crystal & space group & method & remark & formation energy referenced to the Immm phases of CaAu5Ga2 and CaAu5Ge2 [meV/atom] \\
\hline
orthorhombic GaAu5CaGe & Imm2 & r2SCAN-L & doubtful: it includes the strain energy of another functional's geometry & 1.799 \\